Calculations on Nb-site Zr in half-Heusler NbCoGe (1-in-8 replacement) with r²SCAN+rVV10 yield a substitution energy of 0.13 eV.